Calculated properties

compound & symmetry & system & functional & remark & result \\
\hline
triclinic ordered Ta0.5Nb1.5SnO6 & P1, no. 1 & - & r2SCAN & doubtful & conduction-band effective mass 1.76 m₀ \\
trigonal CsAgPbF6 & P312, no. 149 & gallium incorporated on the lead sublattice, with 16.7% gallium & r2SCAN & - & lattice parameter a 6.044 Å; c-axis lattice parameter 6.236 Å; average distance from the dopant site to its 6 nearest neighbors 1.906 Å; relative change in volume per atom -2.707 % \\